Calculated properties

crystal; case; functional; remark; quadrupole coupling C_Q of ¹⁷O [MHz]
a-In-Zn-O (cation ratio In:Zn = 1:2); "O atom (bonded to 2 In and 1 Zn; 3.52 Å from the defect) at interstitial H (charge -1; as a hydroxyl; nearest metals Zn at 2.5 Å, Zn at 2.5 Å, In at 2.5 Å, Zn at 2.6 Å and Zn at 2.8 Å)"; LAK on r2SCAN geometries; "such values missed their lab check; a learned potential made the glass; metals trap two of the electrons, and in HSE06 such forms are almost never as stable as charge +1"; 4.15
non-crystalline In–Ga–Zn oxide with [In]:[Ga]:[Zn] = 4:2:3; "O atom (bonded to 2 In, 1 Ga and 1 Zn; 2.83 Å from the defect) at an O vacancy holding two H (charge 0; as two H on metals; the missing O was bonded to 3 In; nearest metals In at 2.0 Å, In at 2.2 Å, In at 2.3 Å, Ga at 3.0 Å and Zn at 3.1 Å)"; HSE06 on r2SCAN geometries; "such values missed their lab check; a learned potential made the glass"; -2.93